Computed values

* C54 TiSi<sub>2</sub>, (100) biaxial strain, ε = -1.6%: PET-OMat-S (machine-learned potential) E(ε) − E(0) 8.451 meV/atom, average in-plane stress (tensile positive) -6.173 GPa
* Ga<sub>2</sub>Mg<sub>3</sub>O<sub>6</sub> [R3m]: r2SCAN heat of formation -2.48 eV per atom
* ScGaRb<sub>2</sub>O<sub>4</sub> [P2/m]: LDA harmonic mean of the directional hole effective masses 1.169 m_e
* YV2Sn2 [I4/mmm]: HSE06 density of states N(E) averaged over approximately E<sub>F</sub> ± 0.2 eV 0.320 states/eV per atom